DFT results

Calculations on SiMe3(NMe2) adsorbed on α-cristobalite SiO2(101) with 2.4 OSiMe3 and 2.4 OH per nm² (molecular adsorption, coverage 0.61 nm⁻²) with r2SCAN+rVV10 (remark: one of several forms of this termination) yield a shortest donor-H-to-acceptor distance in O-H···N hydrogen bonds from the surface of 1.74 Å, a largest change in silicon-nitrogen bond length on adsorption of 0.040 Å and a largest change in carbon-nitrogen bond length on adsorption of 0.021 Å.

With r2SCAN+rVV10, we obtain for TiCl4 adsorbed on TiN(111), with a full layer of NH in the places of the next N (coverage 1.08 per nm², intact) (remark: an idealized termination) a shortest donor-H-to-acceptor distance in N-H···Cl hydrogen bonds from the surface of 2.56 Å and a largest change in titanium-chlorine bond length on adsorption of 0.087 Å.

Calculations on SiMe3(NEt2) adsorbed on β-Si3N4(0001) with 6.0 NH2 and 6.0 NH per nm² (molecular adsorption, coverage 0.67 nm⁻²) with r2SCAN+rVV10 yield a shortest N-H···N hydrogen bond length, from surface H to acceptor N of 2.38 Å.

With r2SCAN+rVV10, we obtain for O3 adsorbed on hydroxylated α-Al2O3(0001), with 15.3 bridging OH per nm² (coverage 0.73 per nm², intact) (remark: the gap nearly closes, so it's sensitive to the cell and method) a shortest O-H···O hydrogen bond length, from surface H to acceptor O of 2.11 Å and a largest-magnitude change in O-O bond length on adsorption (signed) of 0.012 Å.